DFT results

- silver manganese gold chloride Ag2MnAuCl6 in P1, No. 1: r2SCAN+U+rVV10 ΔHf -0.78 eV atom⁻¹
- yttrium manganese rhodium phosphide Y2MnRh4P3 in P-4m2, No. 115: r2SCAN meta-GGA mean atomic volume 16.1 A^3/atom
- FeTa2Se4 in C2/m: r2SCAN meta-GGA C44 72.1 GPa, C55 42.5 GPa, C66 28.9 GPa, C15 -11.7 GPa, C25 12.7 GPa, C35 -4.2 GPa
- intermetallic Ca2AgAu4Ga3 in P-4m2, No. 115: r2SCAN meta-GGA crystal density 9.52 g/cc
- barium samarium gold telluride BaSmAuTe3 in Cmcm, No. 63: r2SCAN+rVV10 mean atomic volume 32.2 A^3/atom
- barium strontium tantalum oxide Ba2SrTaO6 in P21/c, No. 14: r2SCAN meta-GGA ΔHf -2.99 eV atom⁻¹
- C11H13NO3S in P-1, No. 2: r2SCAN+rVV10 convex hull distance ΔE_hull 185 meV atom⁻¹, cohesive energy (E_coh) 4.79 eV atom⁻¹, crystal density 1.46 g/cc
- nickel tin sulfide Ni5SnS2 in I4/mmm, No. 139: r2SCAN+rVV10 resistivity–mean free path product along the worst axis 315 ×10⁻¹⁶ Ω m²
- cesium rubidium plutonium fluoride Cs2RbPuF6 in Fm-3m, No. 225: r2SCAN meta-GGA electron DOS effective mass 34 m_0, conduction band effective density of states Nc at 300 K 5e+21 cm⁻³, spacing of the two lowest conduction bands in the spin channel of the CBM 0.00 eV, absolute energy difference between the majority- and minority-spin conduction band edges 0.17 eV, valence-band density-of-states effective mass 29 m_0, effective density of states for holes at T = 300 K 3.8e+21 cm⁻³
- rubidium hexafluorostannate (Rb2SnF6) in P-3m1, No. 164: r2SCAN meta-GGA average electron effective mass 0.68 m_0
- AgAs3S5 in C2/m, No. 12: r2SCAN shifted to the HSE06 gap calculated absorption onset relative to the band gap 0.17 eV, photon energy hν at the 10 per micron onset of direct absorption 1.99 eV, α_dir(589 nm) 14 per μm, ideal solar cell efficiency for a 0.5 μm thick absorber with direct absorption only 24.4 %
- BaCu2Sn2 in P4/nmm: r2SCAN meta-GGA Im ε_inter at ħω = 3 eV 12, Im ε_inter at ħω = 5 eV 5.8
- Cs2SrCuCl6 in I4/mmm: r2SCAN+rVV10 mh (∥ ab) 26 m_0, m*h,∥c 3.5 m_0
- titanium germanide Ti2Ge in I4/mmm, No. 139: r2SCAN meta-GGA ΔHf -0.65 eV atom⁻¹
- NiAsO2 in R-3m, No. 166: r2SCAN+U mean atoms-in-molecules (AIM) basin volume for Ni 8.2 Å3, mean atoms-in-molecules (AIM) basin volume for As 15.7 Å3, mean atoms-in-molecules (AIM) basin volume for O 10.9 Å3
- intermetallic CaLaGa3 in Cmcm, No. 63: r2SCAN meta-GGA bare intraband plasma frequency ħω_p 2.92 eV, minimum unscreened ħω_p over polarizations 1.46 eV, lowest bulk plasmon energy 12.69 eV, opaque-surface solar absorptance α_sol 50 %, light transmittance τv of a 10 nm layer 26 %, hyperbolic bandwidth 0.00 eV